monoclinic ordered SnS<sub>0.5</sub>Se<sub>1.5</sub> in C2/m, freestanding sheet, 1-layer slab by rSCAN (remark: doubtful) → average electron effective mass 0.34 m₀
orthorhombic ordered Mg<sub>0.5</sub>Zn<sub>0.5</sub>O in Pmc2<sub>1</sub>, (010) facet, 5.6 Å thin film by revPBE+D3(BJ) → calculated energy band gap 2.15 eV; vs experiment: Mg0.5Zn0.5O (alloy): band gap 4.5 eV (film, metastable solid solution)
hexagonal LiZnSb, (10-10) facet, 11.6 Å thin film by GGA-PBE → valence band maximum below the vacuum level 4.16 eV
Cd2PCl in R3m, (11-20) surface, 6.5 Å film by WC (remark: doubtful: it includes the strain energy of another functional's geometry) → specific surface energy 0.34 J m-2
monoclinic LiYO<sub>2</sub>, V<sub>O</sub><sup>0</sup> (4-fold site), periodic cell with 32 atoms by SCAN → calculated max. energy gap near E<sub>F</sub> 2.843 eV, calculated HOMO-LUMO gap 1.596 eV
rhombohedral InGaNAs in R3m by PET-MAD-S 1.6 (machine-learned potential) (remark: without LO-TO splitting) → highest optical phonon frequency at Γ 556 cm^-1
tetragonal ordered MgSn<sub>0.5</sub>Si<sub>0.5</sub>N<sub>2</sub> in I-4, (100) facet, 7.1 Å thin film by PET-OMat-S+D3(BJ) (machine-learned potential) → specific surface energy 3.06 J m-2
YNbSi4 in C2 by GGA-PBEsol → lattice parameter a 3.636 Å, b 15.19 Å, cell parameter along the c axis 3.644 Å
orthorhombic Mg<sub>7</sub>S<sub>6</sub>Se in Imm2, Sb<sub>S</sub> (site 2 of 3), 16.7% Sb doping by r²SCAN → lattice parameter a 3.902 Å, b 29.29 Å, cell parameter along the c axis 5.947 Å, ⟨d<sub>NN</sub>⟩ (dopant site, 4-fold coordination) 2.862 Å, per-atom volume change ΔV/V<sub>0</sub> 5.258 %
TiS in P-6m2 by r2SCAN+rVV10 → mean magnitude of the group velocity on the Fermi surface 2.503 10⁵ m/s
tetragonal MoGeSi in I4mm, (110) facet, 11.6 Å thin film by revPBE → work function 4.18 eV
rhombohedral Ta<sub>2</sub>BP in R-3m, (11-20) facet, 10.0 Å thin film by GGA-PBE → work function 4.43 eV